When Ge2SbBiTe5 in P3m1 is calculated with DFT (LDA), the volume is 29 Å^3/atom.
We ran DFT (PBEsol) on W3MoSi8 in C2/m (at 8 GPa) and found that its volume is 13 Å^3/atom.